{"compound": "AlB2-type TaB2", "method": "DFT-LDA", "near-Fermi-level density of states (DOS, window half-width ≈ 0.2 eV) [states/eV per atom]": 0.320, "mean carrier speed at the Fermi energy [10⁵ m/s]": 9.057}
{"compound": "YbPb", "space_group": "P4/mmm", "system": "(110) face, film thickness 10.0 Å", "method": "DFT (PBEsol)", "remark": "doubtful", "near-Fermi-level density of states (DOS, window half-width ≈ 0.2 eV) [states/eV per atom]": 1.193}
{"compound": "Y5AuCu4", "space_group": "P4/mmm", "system": "(101) surface, 10.2 Å film", "method": "DFT (PBEsol)", "near-Fermi-level density of states (DOS, window half-width ≈ 0.2 eV) [states/eV per atom]": 0.691}
{"compound": "Hf2TaS3Se3", "space_group": "R3", "system": "freestanding sheet, 2L", "method": "r2SCAN+rVV10", "near-Fermi-level density of states (DOS, window half-width ≈ 0.2 eV) [states/eV per atom]": 0.417}
{"compound": "SrNbO3", "space_group": "Pnma", "system": "(100) surface, 5.7 Å film", "method": "r2SCAN+rVV10", "remark": "doubtful", "near-Fermi-level density of states (DOS, window half-width ≈ 0.2 eV) [states/eV per atom]": 0.392}
{"compound": "LaIrIn2", "space_group": "Cmcm", "system": "(001) face, film thickness 8.1 Å", "method": "rev-vdW-DF2", "near-Fermi-level density of states (DOS, window half-width ≈ 0.2 eV) [states/eV per atom]": 0.737}
{"compound": "Y6Ga2Al", "space_group": "P-62m", "system": "(10-10) face, film thickness 13.5 Å", "method": "HSE12s", "near-Fermi-level density of states (DOS, window half-width ≈ 0.2 eV) [states/eV per atom]": 0.947}
{"compound": "V6Fe7", "space_group": "R-3m", "system": "(10-11) face, film thickness 3.9 Å", "method": "r2SCAN meta-GGA", "remark": "doubtful", "near-Fermi-level density of states (DOS, window half-width ≈ 0.2 eV) [states/eV per atom]": 0.751, "electron spin polarization in an energy window around EF [%]": -17.81, "largest atomic spin magnetic moment [Bohr magnetons]": 3.085}
{"compound": "NbCoP", "space_group": "Pnma", "system": "(010) surface, 3.6 Å film", "method": "vdW-DF-cx", "near-Fermi-level density of states (DOS, window half-width ≈ 0.2 eV) [states/eV per atom]": 0.811}
{"compound": "Co4Pt", "space_group": "I4/m", "method": "PBEsol+SOC", "near-Fermi-level density of states (DOS, window half-width ≈ 0.2 eV) [states/eV per atom]": 1.117, "largest atomic spin magnetic moment [Bohr magnetons]": 1.654, "highest atom-resolved orbital moment mL in absolute value [Bohr magnetons]": 0.073}
{"compound": "ordered LaIn0.25Ga0.75", "space_group": "R-3m", "method": "HSE12s", "near-Fermi-level density of states (DOS, window half-width ≈ 0.2 eV) [states/eV per atom]": 0.378}
{"compound": "IrB3", "space_group": "P6_3/mmc", "system": "(11-20) face, film thickness 5.8 Å", "method": "r2SCAN+SOC", "remark": "doubtful", "near-Fermi-level density of states (DOS, window half-width ≈ 0.2 eV) [states/eV per atom]": 0.301}